Crystal	Symmetry	Functional	Result
Ir$_{3}$PtSn$_{4}$	P6$_{3}$/mmc, hexagonal	r2SCAN	shear modulus 60 GPa; Young's modulus 161 GPa
CaCoAs$_{2}$O$_{7}$	P2$_{1}$/c, monoclinic	r2SCAN+U	shear modulus 39 GPa; Young's modulus 102 GPa
W3TeO12	P1	r2SCAN	shear modulus 77 GPa; Young's modulus 165 GPa
Sr2B2O5	P-1	r2SCAN	shear modulus 29 GPa; Young's modulus 76 GPa
Tb$_{2}$OSeF$_{2}$	P6$_{3}$/m, hexagonal	r2SCAN	shear modulus 55 GPa; Young's modulus 140 GPa
RbBaTa$_{2}$Nb$_{3}$O$_{9}$	P4mm, tetragonal	r2SCAN	shear modulus 122 GPa
Ni$_{2}$PdPt$_{2}$	R$\bar{3}$m, rhombohedral	r2SCAN	shear modulus 88 GPa; Young's modulus 231 GPa
Sc$_{3}$B$_{4}$Cl	P$\bar{6}$m2, hexagonal	r2SCAN	shear modulus 131 GPa; Young's modulus 299 GPa
WMoO6	P21/c	r2SCAN	shear modulus 47 GPa; Young's modulus 100 GPa
Mg24Zn4CrV3O32	C2/m	r2SCAN+U	shear modulus 111 GPa; Young's modulus 274 GPa
ScMn$_{2}$	Cmcm, orthorhombic	r2SCAN	shear modulus 60 GPa; Young's modulus 138 GPa
Ir5Si3	R-3m	r2SCAN	shear modulus 108 GPa; Young's modulus 285 GPa